First-principles data

Lu2ScBiO6 (R3) / PBEsol / lowest zone-centre optic mode frequency (negative when imaginary): 100.5 cm^-1 / ⟨ε_∞⟩: 5.264 / direction-averaged n(0): 2.294 / birefringence Δn (n_e − n_o): -0.054